- Zn4(P2S6)3 (C2/m), at 300 K: r²SCAN+rVV10 median heat-carrier MFP 40 nm, thermal-conductivity-weighted median phonon group velocity 2.0 km s⁻¹, median τ of heat-carrying phonons 14 ps
- MgAl2Te3Se (P1): r²SCAN and r²SCAN+rVV10 (remark: signs depend on the cell's orientation) ionic Pockels tensor component r41^ion 0.25 pm/V, ionic Pockels tensor component r52^ion 0.24 pm/V, ionic Pockels tensor component r63^ion -0.08 pm/V, ionic Pockels tensor component r23^ion 0.06 pm/V, ionic Pockels tensor component r51^ion -0.05 pm/V, ionic Pockels tensor component r13^ion 0.03 pm/V
- Nd2NiO4 (P4_2/ncm), at 300 kelvin: r²SCAN+U median heat-carrier MFP 15 nm, thermal-conductivity-weighted median phonon group velocity 2.8 km s⁻¹, median τ of heat-carrying phonons 5.2 ps
- pyrochlore Nd2O7Tc2: r²SCAN (remark: 4f levels left out) computed band gap Eg 1.48 eV